First-principles data

formula; space group; method; theoretical band gap [eV]
ZrSn3S8; R-3m; DD-r²SCANH; 1.79